Computed values

ε-TiO | DFT-r2SCAN | N(E) within ~0.2 eV of EF 0.109 states/eV per atom | Drude ħω_p (rms average over x, y and z) 1.913 eV | in-plane Drude plasma frequency 1.911 eV | c-axis Drude plasma frequency 1.918 eV | product of resistivity and electron mean free path, averaged over directions 54.97 10⁻¹⁶ Ω m² | basal-plane resistivity scaling figure of merit (ρ0λ) 53.23 10⁻¹⁶ Ω m²